With HSE06 on r2SCAN+rVV10 geometries, we obtain for a free-standing (010) film of 6 cation layers cut from non-polar orthorhombic (Pbcn) Hf0.5Zr0.5O2 (indexed on a 4.9 × 5.7 × 5.2 Å cell, Hf and Zr in alternate planes, with 2 H2O taken up on each face per 26 Å² cell) (remark: this method missed its lab check; it may have no barrier to the lower form; sensitive to the arrangement of H; only metastable; the k-mesh can miss a band edge) an ionization energy from the bulk VBM at the surface with the higher vacuum level of 7.62 eV and a bulk-referenced IP of the surface with the lower vacuum energy of 7.04 eV.

With r2SCAN+rVV10, we obtain for a free-standing (100) film of 7 cation layers cut from monoclinic (P21/c) HfO2 (bare) (remark: not checked against measurements; the k-mesh can miss a band edge) an ionisation energy I measured to the upper of the slab's two vacuum levels of 7.52 eV, an E_vac − E_VBM at the surface with the lower E_vac of 7.29 eV, an electron affinity referenced to the higher of the slab's two vacuum levels of 3.33 eV, an electron affinity of the surface with the lower vacuum level of 3.10 eV and a calculated E_g (counting any surface states) of 4.19 eV.